First-principles data

monoclinic gallia, vacancy–Al defect pair (V_O–Al_Ga) by HSE06 (remark: Al_Ga–v_O(+2) has rearranged away from the named sites) -> Eb (Fermi level at the host's own trapped hole's level, energy cost of separating the pair) 0.04 eV, Eb (EF at midgap, energy cost of separating the pair) 0.04 eV
monoclinic zirconium oxide (P21/c, No. 14), Mg–Cl defect pair (Mg_Zr–Cl_O) by HSE06 (remark: the host may rearrange around Cl_O–Mg_Zr(+1)) -> Eb (Cl_O• + Mg_Zr× ⇌ (Cl_O–Mg_Zr)•, energy cost of separating the pair) 1.33 eV
low quartz (silicon dioxide), O–Zr defect pair (O_i–Zr_Si) by HSE06 -> Eb (Zr_Si× + O_i• + h⁺ ⇌ (Zr_Si–O_i)••, energy cost of separating the pair) 1.78 eV, Eb (Zr_Si× + O_i• ⇌ (Zr_Si–O_i)•, energy cost of separating the pair) 0.87 eV, Eb (Zr_Si× + O_i× ⇌ (Zr_Si–O_i)×, energy cost of separating the pair) 0.39 eV, Eb (Zr_Si× + O_i′ ⇌ (Zr_Si–O_i)′, energy cost of separating the pair) 0.83 eV, Eb (Zr_Si× + O_i′′ ⇌ (Zr_Si–O_i)′′, energy cost of separating the pair) 1.13 eV
baddeleyite-type hafnium dioxide, Zr–Sn defect pair (Zr_Hf–Sn_Hf) by r2SCAN -> Eb (Sn_Hf× + Zr_Hf× ⇌ (Sn_Hf–Zr_Hf)×, energy cost of separating the pair) 0.01 eV, Eb (Sn_Hf′′ + Zr_Hf× ⇌ (Sn_Hf–Zr_Hf)′′, energy cost of separating the pair) 0.06 eV
diamond cubic elemental silicon (Fd-3m, No. 227), Fe–Zn defect pair (Fe_i–Zn_Si) by HSE06 -> Eb (Zn_Si′ + Fe_i• ⇌ (Zn_Si–Fe_i)×, energy cost of separating the pair) 1.44 eV, Eb (Zn_Si′′ + Fe_i• ⇌ (Zn_Si–Fe_i)′, energy cost of separating the pair) 1.30 eV
hafnium zirconate (Pc, No. 7), Sc–Al defect pair (Sc_Hf–Al_Hf), alloy with ordered site occupancy by PBE0 -> Eb (Al_Hf′ + Sc_Hf′ ⇌ (Al_Hf–Sc_Hf)′′, energy cost of separating the pair) -0.08 eV
alpha-Al2O3 (R-3c), Mg on Al's site next to N on O's site by PBE0 -> Eb (Mg_Al× + N_O••• ⇌ (Mg_Al–N_O)•••, energy cost of separating the pair) 2.05 eV, Eb (Mg_Al′ + N_O••• ⇌ (Mg_Al–N_O)••, energy cost of separating the pair) 1.73 eV, Eb (Mg_Al′ + N_O•• ⇌ (Mg_Al–N_O)•, energy cost of separating the pair) 1.18 eV, Eb (Mg_Al′ + N_O• ⇌ (Mg_Al–N_O)×, energy cost of separating the pair) 0.68 eV, Eb (Mg_Al′ + N_O× ⇌ (Mg_Al–N_O)′, energy cost of separating the pair) 0.02 eV
wurtzite gallium(III) nitride (P63mc, No. 186), Be–Li defect pair (Be_i–Li_Ga) by HSE06 (remark: Li_Ga–Be_i can rearrange into a lower defect) -> Eb (EF at the VBM, energy cost of separating the pair) 2.37 eV
indium gallium zinc oxide (P2/m, No. 10), H–Ga defect pair (H_i–Ga_Zn), alloy with ordered site occupancy by HSE06 -> Eb (EF at the VBM, energy cost of separating the pair) -0.48 eV, Eb (EF at midgap, energy cost of separating the pair) -0.48 eV, Eb (EF at the CBM, energy cost of separating the pair) -0.48 eV, Eb (neutral defects, energy cost of separating the pair) -0.48 eV